Relaxed structures from a DFT study of randomly placed Ta atoms on W sites in W (Im-3m); 25.0 per 100 lattice sites

They can include metastable forms, forms that only their symmetry keeps from distorting, and reference structures, such as a clean host or a free molecule. Many lattices were held, and may come from another functional. Learned potentials proposed many of the starting structures, and made any amorphous part.

A periodic cell (50 Ta and 150 W atoms), relaxed in PBEsol with the lattice free:
200
Lattice="-3.1761 -6.3422 -12.678 3.173 -12.6848 6.34 -14.28 -1.5875 4.7522" pbc="T T T"
Ta -4.775 -7.921 -11.114
Ta -3.186 -9.557 -9.51
W -6.35 -9.538 -9.496
W -6.353 -6.331 -9.506
W -3.191 -6.317 -9.509
W -4.763 -4.757 -7.978
W -1.607 -14.278 -7.937
W -7.95 -11.118 -7.939
W -4.774 -11.137 -7.936
W -1.599 -11.114 -7.932
W -14.262 -7.938 -7.921
Ta -11.11 -7.941 -7.927
W -7.963 -7.94 -7.942
W -4.763 -7.945 -7.95
W -6.354 -15.857 -6.359
W -12.708 -12.678 -6.353
W -9.529 -12.666 -6.373
W -6.348 -12.669 -6.38
W -3.166 -12.686 -6.365
Ta -15.862 -9.508 -6.352
Ta -6.368 -9.531 -6.351
Ta -6.376 -6.357 -6.358
W -0.009 -19.014 -6.341
W -3.158 -15.858 -6.349
W -12.698 -9.527 -6.342
W -9.519 -9.52 -6.334
W -3.182 -9.534 -6.348
W -12.703 -6.345 -6.339
W -9.523 -6.347 -6.333
Ta -3.169 -6.331 -6.341
W -7.921 -17.452 -4.767
W -4.757 -17.45 -4.762
W -1.587 -17.443 -4.766
Ta -11.122 -14.256 -4.776
Ta -7.92 -14.273 -4.786
Ta -4.769 -14.289 -4.781
W -1.586 -14.298 -4.778
W -14.272 -11.128 -4.776
W -11.11 -11.099 -4.782
W -7.944 -11.095 -4.764
W -4.764 -11.108 -4.768
W -1.587 -11.101 -4.777
W -14.282 -7.912 -4.785
W -11.09 -7.936 -4.783
W -1.581 -7.938 -4.764
W -14.303 -14.264 -4.746
Ta -4.768 -7.958 -4.728
W -7.956 -7.937 -4.734
W -7.968 -4.774 -4.748
Ta -4.761 -4.763 -4.718
W -1.56 -4.741 -4.736
W -9.539 -19.024 -3.167
W -6.341 -19.021 -3.154
W -12.712 -15.873 -3.173
Ta -9.537 -15.886 -3.159
W -6.348 -15.903 -3.179
W -3.15 -15.88 -3.184
W -0.003 -15.853 -3.179
W -12.703 -12.672 -3.176
W -6.361 -12.655 -3.192
Ta -3.149 -12.69 -3.202
W 0.015 -12.695 -3.191
Ta -9.54 -12.65 -3.168
Ta -15.843 -9.52 -3.183
Ta -12.697 -9.524 -3.19
W -9.516 -9.517 -3.18
W -6.376 -9.504 -3.171
W -3.165 -9.501 -3.177
W -9.502 -6.352 -3.194
W -15.856 -6.338 -3.203
Ta -12.711 -6.348 -3.195
Ta -6.345 -3.173 -3.163
W -3.167 -3.157 -3.153
W -6.364 -6.346 -3.132
Ta -3.155 -6.336 -3.132
W -11.124 -17.461 -1.576
W -7.922 -17.471 -1.588
W -4.781 -17.454 -1.611
W -14.295 -17.427 -1.569
Ta -14.29 -14.28 -1.597
W -11.145 -14.262 -1.577
Ta -7.917 -14.261 -1.578
Ta -4.792 -14.285 -1.605
W -1.561 -14.269 -1.613
W -14.278 -11.133 -1.576
W -11.106 -11.097 -1.578
W -7.939 -11.08 -1.576
Ta -4.796 -11.084 -1.59
Ta -1.563 -11.088 -1.584
W -14.294 -7.941 -1.57
Ta -11.069 -7.947 -1.579
W -7.928 -7.932 -1.576
W -4.782 -7.917 -1.563
W -1.574 -7.901 -1.562
W -14.323 -4.754 -1.588
Ta -11.072 -4.773 -1.598
W -7.916 -4.78 -1.572
W -1.575 -4.741 -1.559
W -1.597 -1.597 -1.573
W -4.75 -4.751 -1.538
W -12.7 -19.025 -0.009
W -12.696 -15.867 0.003
Ta -9.539 -15.867 0.008
W -6.358 -15.885 0.017
Ta -3.174 -15.863 0.001
Ta 0.003 -15.842 -0.013
W -12.677 -12.696 -0.005
W -9.54 -12.677 0.011
W -6.378 -12.68 0.031
Ta -3.153 -12.699 0.019
W 0.002 -12.7 0
W -12.694 -9.53 -0.01
W -9.495 -9.532 0.003
W -6.365 -9.483 0.006
Ta -3.17 -9.472 0.025
W -0.01 -9.496 0.012
Ta -12.715 -6.332 0.013
W -9.476 -6.341 0.015
W -6.336 -6.348 0.022
W -3.178 -6.333 0.015
W -0.014 -6.329 0.025
Ta -9.523 -3.179 0.018
W -6.33 -3.207 -0.001
W -3.168 -3.192 -0.009
W 0.005 -3.193 -0.011
W -7.918 -17.452 1.565
W -11.144 -17.444 1.563
W -11.127 -14.256 1.582
W -4.789 -14.261 1.602
W 1.585 -14.259 1.588
W -7.933 -14.248 1.578
W -1.565 -14.249 1.614
Ta -14.27 -11.1 1.563
W -11.103 -11.12 1.563
W -7.933 -11.1 1.577
Ta -4.786 -11.083 1.614
W -1.571 -11.083 1.617
Ta 1.577 -11.082 1.58
W -14.293 -7.926 1.602
Ta -11.09 -7.924 1.581
W -7.913 -7.92 1.576
W -4.764 -7.909 1.605
W -1.581 -7.906 1.607
W -14.301 -4.76 1.612
W -11.095 -4.768 1.624
W -7.913 -4.773 1.604
W -4.76 -4.763 1.597
W -1.599 -4.77 1.578
Ta -7.911 -1.583 1.599
Ta -4.754 -1.592 1.584
W -6.348 -15.855 3.156
W -12.686 -15.848 3.154
Ta -9.534 -15.844 3.15
W -12.676 -12.695 3.171
W -9.52 -12.683 3.164
W -6.367 -12.673 3.176
W -3.168 -12.687 3.173
W -0.004 -12.691 3.178
Ta -12.685 -9.51 3.196
Ta -9.508 -9.52 3.181
W -6.355 -9.496 3.176
W -3.179 -9.486 3.178
W -0.01 -9.487 3.175
W -0.011 -6.35 3.168
W -12.699 -6.334 3.187
W -9.502 -6.335 3.186
W -6.341 -6.347 3.166
W -3.179 -6.345 3.163
W -12.689 -3.181 3.185
W -9.531 -3.194 3.179
W -6.336 -3.21 3.182
W -11.13 -14.266 4.732
W -7.915 -14.247 4.728
W -11.115 -11.099 4.743
W -7.9 -11.095 4.738
W -7.91 -7.904 4.743
W -4.754 -7.923 4.744
W -1.589 -7.934 4.745
W -11.09 -4.762 4.748
W -7.929 -4.759 4.749
W -1.576 -14.255 4.775
Ta -4.752 -14.25 4.767
W -4.752 -11.088 4.758
Ta -1.587 -11.092 4.764
W 1.573 -11.092 4.768
W -11.119 -7.891 4.766
Ta -9.521 -15.85 6.338
Ta -9.519 -12.67 6.334
W -6.361 -12.668 6.337
W -3.172 -12.663 6.346
W 0.006 -12.679 6.334
W -12.702 -9.511 6.349
Ta -9.536 -9.515 6.326
W -6.346 -9.526 6.318
W -12.69 -6.357 6.33
Ta -11.134 -14.294 7.948
W -7.913 -14.272 7.948
W -7.915 -11.094 7.923
W -11.135 -11.08 7.95
Ta -9.518 -12.682 9.524

A periodic cell (50 Ta and 150 W atoms), relaxed in PBEsol with the lattice free:
200
Lattice="-0.0048 -6.3468 -12.6773 -12.6816 -6.3485 3.1654 -6.3435 12.6964 -6.3425" pbc="T T T"
Ta -7.952 4.78 -17.421
W -6.347 6.384 -15.862
W -15.847 0.022 -15.843
W -6.349 -0.018 -15.821
W -12.711 3.191 -15.846
W -9.532 3.185 -15.841
W -6.324 3.156 -15.848
W -17.449 -1.568 -14.267
Ta -14.24 -1.585 -14.29
W -11.094 -1.596 -14.266
W -7.949 -1.606 -14.27
W -4.774 -1.596 -14.259
W -17.458 1.609 -14.274
W -14.278 1.589 -14.282
Ta -11.094 1.574 -14.281
W -7.936 1.585 -14.271
W -4.761 1.583 -14.25
W -11.098 4.776 -14.284
Ta -7.934 4.761 -14.267
Ta -4.782 4.761 -14.239
W -15.848 -6.338 -12.666
Ta -12.67 -6.335 -12.672
W -9.532 -6.317 -12.682
W -6.335 -6.318 -12.683
W -3.194 -6.325 -12.685
W -0.027 -6.324 -12.665
Ta -15.848 -3.191 -12.67
W -12.665 -3.189 -12.676
W -9.511 -3.178 -12.686
W -6.361 -3.182 -12.687
W -3.179 -3.191 -12.693
Ta -15.859 0.02 -12.681
W -12.69 -0.016 -12.676
W -9.496 -0.041 -12.682
Ta -6.355 -0.004 -12.679
W -3.178 0.013 -12.693
W -6.321 3.138 -12.664
W -15.866 3.174 -12.689
Ta -12.725 3.187 -12.696
W -9.506 3.158 -12.685
W -6.331 6.35 -12.695
W -9.54 6.375 -12.713
W -14.27 -7.938 -11.075
W -11.091 -7.936 -11.09
Ta -7.942 -7.91 -11.092
W -4.762 -7.916 -11.091
W -14.273 -4.773 -11.085
W -11.08 -4.759 -11.111
W -7.93 -4.758 -11.104
W -4.767 -4.761 -11.096
W -1.597 -4.76 -11.1
W -14.258 -1.585 -11.088
W -11.087 -1.595 -11.107
W -7.945 -1.616 -11.104
Ta -4.744 -1.613 -11.1
Ta -1.598 -1.599 -11.102
Ta -11.093 1.546 -11.112
W -17.457 1.595 -11.099
W -14.291 1.577 -11.092
W -7.928 1.59 -11.102
W -4.74 1.6 -11.089
W -14.284 4.776 -11.095
Ta -11.086 4.787 -11.113
Ta -7.913 4.771 -11.108
W -4.75 4.753 -11.092
Ta -7.932 7.92 -11.106
W -12.689 -9.513 -9.509
W -9.527 -9.505 -9.493
W -12.678 -6.335 -9.529
W -9.517 -6.334 -9.515
W -6.343 -6.327 -9.515
W -3.204 -6.326 -9.523
W -15.835 -3.185 -9.495
Ta -12.679 -3.177 -9.516
W -9.519 -3.18 -9.528
W -6.366 -3.187 -9.513
W -3.192 -3.2 -9.512
W -15.833 -0.006 -9.513
W -12.697 -0.035 -9.503
W -9.498 -0.032 -9.509
Ta -6.352 -0.001 -9.5
W -3.182 0.034 -9.504
W -15.856 3.169 -9.542
Ta -12.707 3.162 -9.513
Ta -9.486 3.163 -9.475
W -6.322 3.153 -9.498
W -3.177 3.176 -9.515
W -9.516 6.348 -9.493
W -6.333 6.317 -9.495
W -12.686 6.355 -9.519
Ta -6.357 9.538 -9.5
W -7.937 -7.933 -7.954
W -11.096 -4.757 -7.959
W -7.905 -4.758 -7.957
Ta -17.428 1.571 -7.954
W -11.105 -7.953 -7.95
W -14.289 -4.757 -7.931
W -4.773 -4.77 -7.947
W -1.591 -4.769 -7.946
W -14.274 -1.584 -7.921
W -11.105 -1.571 -7.934
W -7.944 -1.597 -7.937
W -4.76 -1.598 -7.935
Ta -1.59 -1.585 -7.931
W -14.278 1.57 -7.917
Ta -11.101 1.562 -7.896
W -7.93 1.592 -7.902
W -4.744 1.602 -7.923
W -7.925 4.75 -7.921
W -4.755 4.732 -7.947
W -17.439 4.764 -7.948
Ta -14.269 4.758 -7.921
W -11.1 4.776 -7.899
Ta -11.094 7.935 -7.932
W -7.96 7.924 -7.932
W -12.671 -9.533 -6.353
Ta -9.517 -6.362 -6.369
Ta -12.673 -6.337 -6.362
W -6.352 -6.338 -6.373
W -12.701 -3.156 -6.357
Ta -9.514 -3.151 -6.374
W -6.343 -3.155 -6.355
Ta -3.213 -3.175 -6.36
W -15.818 -0.032 -6.355
W -15.825 3.172 -6.353
W -3.172 3.154 -6.362
Ta -15.843 6.367 -6.352
W -9.522 9.55 -6.36
W -12.681 -0.006 -6.332
W -9.509 -0.007 -6.324
Ta -6.353 0.005 -6.339
W -3.204 0.015 -6.331
W -12.671 3.164 -6.316
W -9.505 3.167 -6.311
W -6.354 3.156 -6.341
W -12.688 6.335 -6.33
W -9.506 6.309 -6.341
Ta -6.349 6.326 -6.338
Ta -6.343 9.525 -6.341
W -11.102 -7.957 -4.752
W -14.289 -4.755 -4.762
W -4.772 -4.759 -4.755
Ta -7.909 -4.748 -4.753
W -14.264 -1.586 -4.788
W -11.098 -1.554 -4.762
Ta -1.594 -1.564 -4.758
Ta -17.404 1.584 -4.793
W -14.236 1.59 -4.769
W -14.244 4.749 -4.752
Ta -17.424 4.787 -4.75
Ta -11.096 -4.751 -4.735
W -7.929 -1.575 -4.739
W -4.765 -1.579 -4.741
W -11.094 1.593 -4.749
W -7.944 1.597 -4.735
W -4.773 1.581 -4.747
W -1.594 1.572 -4.749
W -11.094 4.745 -4.746
W -7.944 4.74 -4.743
Ta -4.773 4.735 -4.743
W -14.272 7.944 -4.745
Ta -11.095 7.919 -4.748
Ta -7.957 7.932 -4.732
W -4.757 7.925 -4.733
W -12.667 -9.515 -3.199
W -9.52 -6.354 -3.164
W -12.686 -6.326 -3.17
Ta -12.682 -3.163 -3.174
W -6.342 -3.152 -3.18
W -3.192 -3.151 -3.171
W -9.523 -3.146 -3.171
Ta -15.836 0 -3.191
W -12.662 0.014 -3.182
W -9.516 0.025 -3.176
W -6.341 0.015 -3.185
W -3.192 0.018 -3.154
W -15.825 3.167 -3.157
W -12.652 3.163 -3.181
W -9.51 3.163 -3.163
W -6.363 3.157 -3.159
W -12.682 6.327 -3.182
W -9.506 6.3 -3.159
Ta -3.186 3.151 -3.148
W -7.921 -4.753 -1.606
W -11.101 -4.75 -1.575
Ta -14.262 -1.589 -1.587
W -11.077 -1.574 -1.588
Ta -7.938 -1.56 -1.592
W -4.761 -1.57 -1.594
W -1.615 -1.556 -1.58
W -14.241 1.599 -1.598
W -11.072 1.601 -1.6
W -7.924 1.595 -1.584
W -4.769 1.576 -1.57
W -1.591 1.587 -1.571
W -12.698 -6.325 -0.01
W -12.691 -3.161 0
W -9.524 -3.169 -0.005
Ta -6.345 -3.161 0.002
Ta -11.115 -4.74 1.598

A periodic cell (50 Ta and 150 W atoms), relaxed in PBEsol with the lattice free:
200
Lattice="-0.0013 12.6753 6.3394 0.0005 6.3346 -12.6728 -15.8859 0.001 0.0012" pbc="T T T"
W -9.554 6.344 -12.659
W -6.374 6.315 -12.621
W -3.152 6.342 -12.646
W -14.262 7.941 -11.094
W -11.12 7.917 -11.077
W -7.949 7.915 -11.063
Ta -4.797 7.891 -11.078
W -1.58 7.913 -11.089
Ta -15.876 6.334 -9.532
W -6.369 6.328 -9.472
W -3.2 6.327 -9.493
W -12.704 6.359 -9.513
W -9.51 6.358 -9.497
W -15.871 9.521 -9.515
W -12.692 9.509 -9.522
W -9.526 9.501 -9.502
W -6.388 9.499 -9.471
Ta -3.176 9.509 -9.488
Ta -15.851 12.654 -9.508
W -6.387 12.667 -9.496
Ta -3.195 12.657 -9.497
Ta -1.612 4.742 -7.907
W -14.294 4.751 -7.905
Ta -11.119 4.776 -7.91
W -7.921 4.774 -7.915
W -4.774 4.753 -7.917
Ta -14.266 7.916 -7.919
W -11.107 7.926 -7.917
W -7.944 7.926 -7.913
W -4.79 7.905 -7.904
Ta -1.601 7.904 -7.897
W -14.267 11.074 -7.935
Ta -11.093 11.079 -7.942
W -7.95 11.086 -7.921
W -4.803 11.081 -7.891
W -1.586 11.085 -7.886
W -7.953 14.248 -7.925
W -14.268 14.268 -7.91
W -11.098 14.262 -7.946
W -4.8 14.255 -7.889
Ta -1.586 14.257 -7.872
W -6.344 3.198 -6.359
W -6.379 12.661 -6.355
W -12.7 15.848 -6.369
W -12.744 3.192 -6.312
W -9.499 3.185 -6.345
W -3.19 3.184 -6.325
W -0.005 3.179 -6.295
W -15.883 6.335 -6.303
W -6.359 6.347 -6.332
W -3.214 6.338 -6.31
W -12.704 6.359 -6.321
W -9.505 6.367 -6.332
Ta -15.884 9.522 -6.311
W -12.699 9.504 -6.323
W -9.519 9.496 -6.33
W -6.367 9.491 -6.335
W -3.186 9.497 -6.326
W -15.882 12.657 -6.336
Ta -12.695 12.675 -6.349
W -9.519 12.673 -6.34
W -3.181 12.659 -6.332
W -9.534 15.824 -6.346
W -6.374 15.818 -6.321
W -3.189 15.839 -6.303
W -15.872 15.858 -6.322
W -1.594 4.747 -4.762
W -7.946 4.777 -4.766
W -4.756 4.775 -4.771
W -11.118 7.906 -4.755
W -7.937 7.913 -4.768
W -4.777 7.923 -4.758
W -11.109 11.057 -4.784
W -7.916 11.077 -4.781
W -11.113 14.279 -4.782
W -7.916 14.254 -4.777
W -14.275 17.42 -4.753
Ta -11.122 17.448 -4.76
W -7.937 17.434 -4.751
W -14.296 4.747 -4.746
Ta -11.124 4.76 -4.75
W -14.275 7.913 -4.747
W -1.611 7.92 -4.742
W -14.315 11.078 -4.74
Ta -4.766 11.086 -4.746
W -1.609 11.093 -4.734
Ta -14.324 14.28 -4.748
Ta -4.768 14.255 -4.739
W -1.6 14.253 -4.74
W -4.774 17.417 -4.737
W -1.606 17.405 -4.738
Ta -6.349 3.231 -3.176
W -3.149 3.195 -3.17
W 0.001 3.176 -3.158
Ta -15.878 6.323 -3.171
W -3.191 6.339 -3.184
W -12.724 6.354 -3.157
W -9.518 6.373 -3.166
W -6.357 6.351 -3.177
W -15.885 9.492 -3.183
W -12.693 9.484 -3.163
Ta -9.531 9.503 -3.174
W -6.366 9.492 -3.166
W -3.185 9.503 -3.177
Ta -12.683 12.642 -3.195
Ta -9.514 12.654 -3.181
W -6.368 12.673 -3.166
W -3.182 12.662 -3.16
W -0.025 12.652 -3.179
Ta -9.49 15.833 -3.186
W -3.204 15.847 -3.162
W -12.714 15.861 -3.181
W -6.358 15.855 -3.155
W -0.014 15.866 -3.176
W -12.747 3.16 -3.142
W -9.53 3.19 -3.143
W -14.283 1.598 -1.587
W -11.135 1.576 -1.584
Ta -7.953 1.563 -1.575
Ta -4.764 1.569 -1.584
W -1.571 1.589 -1.608
W -14.282 4.744 -1.575
W -1.566 4.748 -1.612
Ta -11.132 4.767 -1.589
W -7.957 4.774 -1.582
W -4.78 4.769 -1.607
W -14.279 7.922 -1.579
W -11.123 7.906 -1.571
W -7.95 7.902 -1.589
W -4.779 7.924 -1.621
Ta -1.589 7.943 -1.598
Ta -14.301 11.064 -1.575
W -11.134 11.055 -1.563
W -7.92 11.076 -1.592
W -4.758 11.097 -1.6
W -1.602 11.088 -1.597
Ta -14.31 14.276 -1.576
Ta -11.139 14.285 -1.554
W -7.907 14.271 -1.579
W -4.764 14.264 -1.587
Ta -1.606 14.271 -1.587
Ta -15.862 0.02 0.009
W -12.713 0.013 -0.013
W -15.866 3.168 -0.006
W -12.715 3.167 0.011
Ta -9.549 3.175 0.036
W -6.387 3.194 0.006
Ta -3.136 3.181 -0.008
W -15.855 6.316 -0.007
W -12.704 6.344 0.009
W -9.532 6.344 0.012
Ta -3.197 6.325 -0.024
W -6.383 6.359 -0.012
W -15.864 9.516 0
W -12.69 9.477 0.015
W -9.539 9.488 0.001
Ta -6.38 9.492 -0.019
W -3.199 9.512 -0.026
W -12.711 12.644 0.032
Ta -9.52 12.633 -0.011
W -6.361 12.663 -0.041
W -3.172 12.673 -0.018
Ta -0.015 12.668 0.041
Ta -1.562 7.932 1.541
W -14.268 4.745 1.567
Ta -4.829 4.744 1.589
W -1.546 4.743 1.57
W -11.127 4.765 1.589
W -7.96 4.763 1.601
W -14.248 7.914 1.567
W -11.114 7.923 1.583
W -7.976 7.905 1.593
W -4.808 7.922 1.576
W -14.269 11.089 1.593
W -11.128 11.071 1.611
W -7.953 11.074 1.605
Ta -4.773 11.113 1.577
W -1.59 11.112 1.578
W -14.295 14.272 1.611
Ta -11.133 14.266 1.608
Ta -7.947 14.266 1.589
Ta -4.754 14.262 1.572
W -1.591 14.278 1.594
W -12.697 6.349 3.156
W -9.524 6.343 3.16
Ta -15.834 9.517 3.164
W -12.691 9.509 3.163
W -9.553 9.48 3.161
W -6.386 9.463 3.156
Ta -3.19 9.488 3.158
W -9.57 12.64 3.17
W -15.861 12.696 3.177
W -12.717 12.663 3.194
W -6.373 12.666 3.16
W -3.138 12.69 3.158
W -14.267 11.106 4.751
W -11.118 11.084 4.757
Ta -7.954 11.076 4.762
Ta -4.786 11.098 4.766
Ta -1.596 11.104 4.777
